DFT results

According to DFT (PBE), Co1 Cu1 (R-3m) (remark: doubtful: it includes the strain energy of another functional's geometry) has an E − E(Cmmm) of -49.60 meV/atom.
According to DFT (PBEsol), Ag2 Cu7 In1 Sn2 (P3m1) (remark: doubtful: it includes the strain energy of another functional's geometry) has an enthalpy of formation of 0.04 eV atom⁻¹.